DFT results

Compound & System & Method & Remark & Result \\
\hline
In-Ga-Zn oxide (amorphous, 1:1:2 metal atomic ratio) & metal atom (of those within 4 Å) whose 1s level changes most at an O vacancy (charge +2) & r2SCAN meta-GGA & such values missed their lab check; a learned potential made the glass; some sites include a lasting rearrangement of the glass & size of the quadrupole coupling C_Q of ⁶⁷Zn (mean over 22 sites where that is Zn) 48.3 MHz; size of the quadrupole coupling C_Q of ⁶⁷Zn (lowest of 22 sites where that is Zn) 15.4 MHz; size of the quadrupole coupling C_Q of ⁶⁷Zn (highest of 22 sites where that is Zn) 61.5 MHz; scatter (1σ) of the size of the quadrupole coupling C_Q of ⁶⁷Zn (over 22 sites where that is Zn) 10.7 MHz; size of the quadrupole coupling C_Q of ⁶⁷Zn (mean over the 18 sites where it's bonded to 3 O) 52.3 MHz; size of the quadrupole coupling C_Q of ⁶⁷Zn (mean over the 3 sites where it's bonded to 4 O) 34.9 MHz \\
amorphous Ga-Zn oxide (Ga:Zn = 1:1) & nearest metal to an H on metal at an O vacancy holding two H (charge 0) & HSE06 on r²SCAN geometries & such values missed their lab check; a learned potential made the glass; some sites include a lasting rearrangement of the glass & size of the quadrupole coupling C_Q of ⁶⁷Zn (mean over 7 sites where that is Zn) 20.1 MHz; size of the quadrupole coupling C_Q of ⁶⁷Zn (lowest of 7 sites where that is Zn) 11.5 MHz; size of the quadrupole coupling C_Q of ⁶⁷Zn (highest of 7 sites where that is Zn) 31.5 MHz; scatter (1σ) of the size of the quadrupole coupling C_Q of ⁶⁷Zn (over 7 sites where that is Zn) 6.2 MHz; size of the quadrupole coupling C_Q of ⁷¹Ga (mean over 9 sites where that is Ga) 20.5 MHz; size of the quadrupole coupling C_Q of ⁷¹Ga (lowest of 9 sites where that is Ga) 9.2 MHz \\
a-InGaZnO$_{4}$ (low density, 4.75 g/cc) & nearest metal to an H on metal at an O vacancy holding one H (charge -1; with two electrons trapped on metals) & r2SCAN meta-GGA & such values missed their lab check; a learned potential made the glass; some sites may ionize in a larger cell; most sites are probably less stable than at charge +1 & size of the quadrupole coupling C_Q of ⁶⁷Zn (mean over 5 sites where that is Zn) 31.5 MHz; size of the quadrupole coupling C_Q of ⁶⁷Zn (lowest of 5 sites where that is Zn) 18.3 MHz; size of the quadrupole coupling C_Q of ⁶⁷Zn (highest of 5 sites where that is Zn) 51.8 MHz; scatter (1σ) of the size of the quadrupole coupling C_Q of ⁶⁷Zn (over 5 sites where that is Zn) 13.3 MHz \\
amorphous In-Ga-Zn oxide (In:Ga:Zn = 5:1:6) & metal atom (of those within 4 Å) whose 1s level changes most at interstitial H (charge +1) & HSE06 on r²SCAN geometries & such values missed their lab check; a learned potential made the glass; some sites aren't minima in HSE06; some sites include a lasting rearrangement of the glass & size of the quadrupole coupling C_Q of ⁶⁷Zn (mean over 17 sites where that is Zn) 23.5 MHz; size of the quadrupole coupling C_Q of ⁶⁷Zn (lowest of 17 sites where that is Zn) 10.7 MHz; size of the quadrupole coupling C_Q of ⁶⁷Zn (highest of 17 sites where that is Zn) 34.6 MHz; scatter (1σ) of the size of the quadrupole coupling C_Q of ⁶⁷Zn (over 17 sites where that is Zn) 7.0 MHz \\